DFT results

We ran r2SCAN+rVV10 with HSE06 band edges on the cubic La(111)/hexagonal ZnS(10-10) [4H polytype] contact (remark: this method failed a lab check: a barrier's change between two metals on one substrate) and found that its electron Schottky barrier is 0.72 eV and its hole Schottky barrier is 2.72 eV.
When 1L-SnSe2 in contact with TaN(110) is calculated with r2SCAN+rVV10 with HSE06 band edges (remark: the sheet didn't stay whole; this method failed a lab check: a barrier's change between two contacts, against spectra), the electron Schottky barrier is 0.063 eV and the hole Schottky barrier is 1.372 eV.